r2SCAN predicts that NaCaAs (space group P4/nmm, tetragonal) has a net magnetic moment of 0.00 μB per atom. r2SCAN+rVV10 gives ZrNbMoS5 (space group P1, triclinic) a net magnetic moment of 0.00 μB per atom. r2SCAN predicts that Hf2Mn4AuGa2C3 (space group Cmcm, orthorhombic) has a largest atomic moment of 2.57 μB, a magnetisation of 0.00 T, a size of the spin polarisation at Fermi level of 0.00 % and a lead of parallel spins over the best other order of -28 meV per magnetic atom. r2SCAN predicts that the Mg7Ga4 (10-10) surface (space group P-6m2, hexagonal) has a surface energy of 0.80 J/m². r2SCAN+U predicts that CuNiPtO4 (space group Imma, orthorhombic) has a net magnetic moment of 0.14 μB per atom. r2SCAN predicts that the Sc2CoSi2 (20-1) surface (space group C2/m, monoclinic) has a surface energy of 1.32 J/m². r2SCAN+rVV10 gives SnF3 (space group P-1, triclinic) a density of 5.10 g/cm³ and a cohesive energy of 4.13 eV/atom. r2SCAN gives the ZrTi3CrMn3Fe4 (0001) surface (space group R3m, rhombohedral) a surface energy of 2.42 J/m². r2SCAN+rVV10 gives LaHfO2(AsO4) (space group Pbcn, orthorhombic) a volume of 12.8 Å³ per atom. r2SCAN gives ScAuSi (space group F-43m, cubic) a relative energy of the ZrBeSi-type form of 2 meV per atom. r2SCAN gives HfMnZn2 (space group Pmm2, orthorhombic) a formation energy of -0.20 eV per atom. r2SCAN predicts that CuTcN2 (space group P-6m2, hexagonal) has a shear modulus of 106 GPa and a Young's modulus of 279 GPa. HSEsol predicts that CsBe(SO4)F (space group P213, cubic) has a net magnetic moment of 0.00 μB per atom. r2SCAN predicts that the LiNbO3-type zinc metastannate (01-15) surface (space group R3c, rhombohedral) (remark: may be polar) has a surface energy of 1.64 J/m². r2SCAN predicts that MnTiNbN2 (space group P4/nmm, tetragonal) has a largest atomic moment of 2.61 μB, a magnetisation of 0.00 T, a size of the spin polarisation at Fermi level of 0.00 % and a lead of parallel spins over the best other order of -130 meV per magnetic atom. HSE06 predicts that BiTa3O9 (space group P21/m, monoclinic) has a computed least direct gap of 4.27 eV, a density of 8.82 g/cm³ and an energy above competing phases of 12 meV/atom.